Compound; Space group; Case; Theory; Debye characteristic temperature from elastic data [K]
FeCo₇; No. 47; -; PET-OMat-S (machine-learned potential); 467.0
BiSF; No. 62; -; rev-vdW-DF2; 259.2
Ba4AsCl5; Immm; -; SOGGA; 185.5
ordered ScSi₁.₂₅Ge₀.₇₅; No. 8; -; PBEsol; 530.0
Y₄IrTe₃; No. 65; Imma atomic arrangement; PET-OMAD-S (machine-learned potential); 228.0
CdAuF₅; No. 2; with the lattice vectors of CaAuF₅; PBEsol; 183.2
Rb2PbSe2O8; R-3m; -; r2SCAN; 259.2
SrCaMgH₆; No. 156; -; PBEsol; 580.9
KHBr₂; No. 140; -; BEEF-vdW; 161.7
LiScHfCoCu₂Al₃; No. 6; -; PBEsol; 359.7
TaFeNi₂; No. 123; -; PET-OMat-S (machine-learned potential); 424.1
B₄NP₂As; No. 6; -; PET-OMAD-S (machine-learned potential); 900.9